At the DFT (r2SCAN) level, CuAu3 (#59) shows an enthalpy of formation of -0.01 eV atom⁻¹. Measurements on CuAu3 (phase not stated) find a formation enthalpy of -16.1 kJ/mol (298 K). According to M06-SX, Pt3RuHf2Si4 (#115) (at 15 GPa) has a calculated band-gap energy of 0.00 eV. At the HSEsol level, FeZr4N2 (#63) (spins ferromagnetic) shows a calculated band-gap energy of 0.00 eV. According to hybrid DFT (HSE06), YbKBr3 (#221) (+0.75% biaxial strain in the (111) plane) has a unit-cell parameter a of 5.654 Å, a ρ_calc of 4.152 g cm⁻³, an average nearest-neighbour interatomic distance of 3.057 Å, a minimum first-shell coordination distance d_min of Yb of 2.827 Å, a longest Yb bond length in the first coordination shell of 2.827 Å and a strain perpendicular to the (111) plane of -0.824 %. According to HSE06+D3, C8H12N4 (P-1) (+2.4% uniaxial strain along [001]) has a longest C bond length in the first coordination shell of 1.528 Å. At the r2SCAN-L level, AuIr3Y4 (#123) (at 1.5 GPa) shows a cell volume per atom of 20.6 Å³/atom. According to AM05, zinc-blende AlAs (-1% biaxial strain in the (001) plane) has a calculated E_g (direct) of 1.899 eV. In experiments on unstrained AlAs (F-43m), the smallest direct gap is 2.9 eV (300 K). At the DFT (PBEsol) level, Sc2ZrNiCu2Ga3 (Cm) shows an enthalpy of formation of -0.58 eV atom⁻¹. At the r2SCAN+D3(BJ) level, Sr2TeI2 (P-3m1) shows a unit-cell parameter a of 4.742 Å, a unit-cell edge length c of 10.84 Å, a ρ_calc of 4.378 g cm⁻³ and an average nearest-neighbour interatomic distance of 3.292 Å. At the GAM level, NiPtBa2Sb2 (#187) shows a DOS near E_F (about ±0.2 eV) of 0.931 states/eV per atom, a spin polarization P close to the Fermi level of -25.91 % and a maximum spin magnetic moment on a single atom of 0.304 μ_B. According to DFT (PBEsol), Nb2Ta5 (#139) (-1.5% biaxial strain in the (001) plane) (remark: doubtful: the k-mesh, or the interpolation on it, may be too coarse) has a DOS near E_F (about ±0.2 eV) of 1.335 states/eV per atom. According to DFT (PBEsol), Ta5Hf3N8 (#38) has a lowest Γ-point phonon frequency excluding acoustic modes (imaginary reported as negative) of 113.3 cm⁻¹. At the hybrid DFT (HSE06) level, In2NaAgTe4 (#38) shows a calculated band-gap energy of 0.94 eV. At the hybrid DFT (HSE06) level, Cu3Au5 (#123) shows a bulk modulus B of 141 GPa. At the SevenNet-0+D3(BJ) (machine-learned potential) level, PdS2Br6 (#2) (remark: without LO-TO splitting) shows a highest Γ-point phonon frequency of 342 cm⁻¹. According to DFT (PBEsol), Ru7Ge3Si (P-6m2) has a net magnetization of 0.12 μB per atom.